Computed values

According to HSE06 on r²SCAN geometries, an In atom (bonded to 5 O at 2.08 to 2.46 Å) in amorphous In-Ga oxide (In:Ga = 2:1) (defect-free, quenched sample 4) (remark: such values missed their lab check, which had only other elements; a learned potential made the glass) has a ¹¹⁵In NMR quadrupolar coupling parameter C_Q of -200 MHz.
At the HSE06 on r²SCAN geometries level, an In atom (bonded to 6 O at 2.08 to 2.41 Å) (the lower in coupling of 2 such) in amorphous oxide of In and Zn in the atomic ratio 2:1 (defect-free, quenched sample 7) (remark: such values missed their lab check, which had only other elements; a learned potential made the glass) shows a ¹¹⁵In NMR quadrupolar coupling parameter C_Q of -346 MHz.
According to DFT (r2SCAN), an In atom (bonded to 5 O; 2.98 Å from the defect) at interstitial H (charge -1; as a hydroxyl; nearest metals In at 2.4 Å, In at 2.7 Å, In at 2.7 Å, In at 3.0 Å and Ga at 3.2 Å) in a-InGaZnO (In:Ga:Zn = 3:1:1) (remark: such values missed their lab check, which had only other elements; a learned potential made the glass; the structure isn't a minimum in HSE06; it may ionize in a larger cell; metals trap two of the electrons, and in HSE06 such forms are almost never as stable as charge +1) has a ¹¹⁵In NMR quadrupolar coupling parameter C_Q of 212 MHz and an electric-field-gradient (EFG) asymmetry η of 0.23.
At the DFT (r2SCAN) level, an In atom (bonded to 5 O at 2.05 to 2.30 Å) in amorphous In2O3 (defect-free, quenched sample 5) (remark: such values missed their lab check, which had only other elements; a learned potential made the glass) shows a ¹¹⁵In NMR quadrupolar coupling parameter C_Q of 257 MHz and an electric-field-gradient (EFG) asymmetry η of 0.20.